Computed values

Within LC-ωPBE-D3(BJ)/SMD//B3LYP-D4, acid hydrolysis of the Si–O bond in the SiO2 cluster model Si(OSiH3)F2-OSiH3 by aqueous H3O⁺ (associative attack at 1 molar etchant, with 6 more water molecules included explicitly) (remark: this method missed its lab check; probably too high, as the hydronium must stay beside the bond) is found to have a G(reactant complex) − G(separated reactants) at 25 °C of 34.0 kJ mol⁻¹, a ΔG_TS1 relative to the sum of the isolated reactants (Si–O bond making, T = 25 °C) of 62.7 kJ mol⁻¹, a ΔG of the first intermediate (adduct) vs. separated reactants at 25 °C of 43.1 kJ mol⁻¹, a Gibbs energy ΔG of transition state 2 (transfer of hydrogen) relative to the infinitely separated reactants at 25 °C of 48.9 kJ mol⁻¹, a Gibbs free energy of the second intermediate (adduct) relative to the separated reactants at 25 °C of 44.5 kJ mol⁻¹ and a TS3 free energy referenced to the free reactants (H transfer, 25 °C) of 56.9 kJ mol⁻¹. Within r2SCAN-D4/SMD//B3LYP-D4, the aqueous oxidation of the Si-Si bond of SiF3-SiH(SiH3)2 (a cluster model of silicon) by H2O2 (3 further explicit waters, etchant at 1 mol/L, multistep oxidation) (remark: this method missed its lab check) is found to have a G(reactant complex) − G(separated reactants) at 25 °C of 27.5 kJ mol⁻¹, a Gibbs free energy of the first transition state (Si-O bond formation and H transfer) relative to the separated reactants at 25 °C of 24.3 kJ mol⁻¹, a G_rel of the intermediate (adduct, 25 °C, separated reactants as reference) of 15.4 kJ mol⁻¹, a TS2 free energy relative to the sum of the isolated reactants (Si-O forms as Si-Si and O-O break with H transfer, T = 25 °C) of 10.5 kJ mol⁻¹ and a G_rel of the product complex (25 °C, reference: infinitely separated reactants) of -503.4 kJ mol⁻¹. Within r2SCAN-D4/SMD//B3LYP-D4, In–P oxidation by H2O2(aq) in InP modeled as the In(OH)2(H2O)-PH2 cluster (no additional explicit water molecules, 1 M etchant, stepwise oxidation) (remark: this method missed its lab check; includes the metal's uptake of water; the metal may hold too few waters) is found to have a G(reactant complex) − G(separated reactants) at 25 °C of -4.7 kJ mol⁻¹, a Gibbs energy of TS1 with respect to the separated reactants at 25 °C, step with 2 H transfers of 87.4 kJ mol⁻¹, a ΔG(INT1) relative to the separated reactants, bond intact and no new ligand but water on the metal, 25 °C of 38.7 kJ mol⁻¹, a ΔG_TS2 (In-O bond forming + H transfer, T = 25 °C, relative to the free reactants) of 62.1 kJ mol⁻¹, a Gibbs free energy change at 25 °C from the separated reactants to the second intermediate, with the bond intact and a new non-water ligand on the metal center of 31.7 kJ mol⁻¹ and a TS3 Gibbs energy relative to the separated reactants at 25 °C (P-O formation, In-P rupture, O-O rupture, H transfer) of 70.6 kJ mol⁻¹. Within PBE0-D3(BJ)/SMD//B3LYP-D4, the breaking of the Si–C bond in Si(OH)2F-CH2SiH3 (model cluster for SiC or SiCO) by aqueous H3PO4 (associative attack at 1 molar etchant, with 3 more water molecules included explicitly) (remark: this method missed its lab check) is found to have a G(reactant complex) − G(separated reactants) at 25 °C of 16.8 kJ mol⁻¹, a ΔG_TS1 relative to the sum of the isolated reactants (Si–O bond making, T = 25 °C) of 43.9 kJ mol⁻¹, a G_rel of the intermediate (adduct, 25 °C, separated reactants as reference) of 40.6 kJ mol⁻¹, a ΔG(25 °C) for separated reactants → TS2 (2 H transfers accompanying Si–C cleavage) of 150.3 kJ mol⁻¹ and a G_rel of the product complex (25 °C, reference: infinitely separated reactants) of -50.7 kJ mol⁻¹. Si-H bond cleavage in SiH(SiH3)F-H (Si cluster model) by aqueous F⁻ (associative attack at 1 molar etchant, with 3 more water molecules included explicitly) was studied in ωB97M-V/SMD//B3LYP-D4 (remark: this method missed its lab check), where its G(reactant complex) − G(separated reactants) at 25 °C equals 25.4 kJ mol⁻¹, its G_rel of the intermediate (adduct, 25 °C, separated reactants as reference) equals -1.0 kJ mol⁻¹, its ΔG(TS2, Si–H cleavage + H transfer) vs. separated reactants at 25 °C equals 91.0 kJ mol⁻¹ and its G_rel of the product complex (25 °C, reference: infinitely separated reactants) equals -79.3 kJ mol⁻¹. Within PBE0-D3(BJ)/SMD//B3LYP-D4, the cleavage of the Si–O bond by HF in water for the SiF3-OSiH3 cluster model of SiO2 (1 extra explicit H2O, 1 M etchant, associative mechanism) (remark: this method missed its lab check) is found to have a G(reactant complex) − G(separated reactants) at 25 °C of 22.9 kJ mol⁻¹, a Gibbs free energy of the first transition state (Si-F bond formation and H transfer) relative to the separated reactants at 25 °C of 36.1 kJ mol⁻¹, a ΔG of the first intermediate (adduct) vs. separated reactants at 25 °C of 32.7 kJ mol⁻¹, a Gibbs energy ΔG of transition state 2 (transfer of hydrogen) relative to the infinitely separated reactants at 25 °C of 66.2 kJ mol⁻¹ and a G_rel of the product complex (25 °C, reference: infinitely separated reactants) of 24.6 kJ mol⁻¹. Within r2SCAN-D4/SMD//B3LYP-D4, the aqueous oxidation of the Si-Ge bond of SiF3-Ge(SiH3)3 (a cluster model of SiGe) by H2O2 (3 further explicit waters, etchant at 1 mol/L, multistep oxidation) (remark: this method missed its lab check) is found to have a G(reactant complex) − G(separated reactants) at 25 °C of 28.1 kJ mol⁻¹, a Gibbs free energy of the first transition state (Si-O bond formation and H transfer) relative to the separated reactants at 25 °C of 18.9 kJ mol⁻¹, a G_rel of the intermediate (adduct, 25 °C, separated reactants as reference) of 12.9 kJ mol⁻¹, a Gibbs free energy of TS2 (Ge–O bond formation, Si–Ge and O–O bond cleavage, H transfer) relative to the separated reactants at 25 °C of 9.2 kJ mol⁻¹ and a G_rel of the product complex (25 °C, reference: infinitely separated reactants) of -430.2 kJ mol⁻¹. the aqueous oxidation of the Si-Si bond of SiH2(NH2)-SiH3 (a cluster model of silicon-rich nitride) by H2O2 (stepwise oxidation mechanism, 3 additional explicit waters, etchant concentration 1 mol/L) was studied in r2SCAN-D4/SMD//B3LYP-D4 (remark: this method missed its lab check), where its G(reactant complex) − G(separated reactants) at 25 °C equals 14.2 kJ mol⁻¹, its free energy ΔG of the first reaction intermediate (scissile bond intact) relative to the separate reactants at 25 °C equals 41.3 kJ mol⁻¹, its ΔG(TS2) relative to separated reactants at 25 °C, Si–O forms and Si–O breaks equals 53.1 kJ mol⁻¹, its Gibbs free energy of the second intermediate (adduct) relative to the separated reactants at 25 °C equals -21.6 kJ mol⁻¹, its Gibbs energy of the third transition state relative to the separated reactants (2 Si-O bonds form, Si-Si breaks and O-O breaks, 25 °C) equals 0.0 kJ/mol and its G_rel of the product complex (25 °C, reference: infinitely separated reactants) equals -538.1 kJ mol⁻¹. aqueous Si-N bond scission in SiH(OH)2-NHSiH3 (a cluster representing silicon nitride) by HF in the presence of H3O⁺ (explicit solvation by 3 extra waters, 1 molar etchant in preassociated form, associative channel) was studied in r2SCAN-D4/SMD//B3LYP-D4 (remark: this method missed its lab check), where its G(reactant complex) − G(separated reactants) at 25 °C equals 12.4 kJ mol⁻¹. Within r2SCAN-D4/SMD//B3LYP-D4, OH⁻-mediated Sn–O bond scission in the SnO2 model cluster Sn(OH)2F-OSn(OH)3 in water (hydrolysis reaction, 3 additional explicit waters, etchant concentration 1 mol/L) (remark: this method missed its lab check; includes the metal's uptake of water; the metal may hold too few waters; forms with a further bridge, which can be much lower, were left out) is found to have a G(reactant complex) − G(separated reactants) at 25 °C of -184.4 kJ mol⁻¹ and a ΔG‡ (Sn–O cleavage, 25 °C, vs. separated reactants) of -136.4 kJ mol⁻¹. the aqueous oxidation of the Si-H bond of Si-H at a corner of a ten-atom cage cut from silicon and capped with H, as on a (111) face (a cluster model of silicon) by peracetic acid with HF (3 more explicit waters, c(etchant) = 1 mol/L, etchant preassembled, oxidation in one step) was studied in ωB97M-V/C-PCM//B3LYP-D4 (remark: this method missed its lab check), where its G(reactant complex) − G(separated reactants) at 25 °C equals 35.2 kJ mol⁻¹, its Gibbs energy barrier at 25 °C measured from the free reactants (Si-H and O-O bond scission, Si-O and H-O bond formation, transfer of 2 H) equals 142.6 kJ mol⁻¹ and its G_rel of the product complex (25 °C, reference: infinitely separated reactants) equals -375.1 kJ mol⁻¹. the NH3-promoted aqueous-phase hydrolysis of the Si-N linkage in the Si(CH3)3-NHSiH3 cluster representing SiCN (associative attack at 1 molar etchant, with 3 more water molecules included explicitly) was studied in r2SCAN-D4/SMD//B3LYP-D4 (remark: this method missed its lab check), where its G(reactant complex) − G(separated reactants) at 25 °C equals 26.2 kJ mol⁻¹, its ΔG_TS1 relative to the sum of the isolated reactants (Si–O bond making, T = 25 °C) equals 107.8 kJ mol⁻¹, its G_rel of the intermediate (adduct, 25 °C, separated reactants as reference) equals 101.9 kJ mol⁻¹ and its G_rel of the product complex (25 °C, reference: infinitely separated reactants) equals -14.0 kJ mol⁻¹.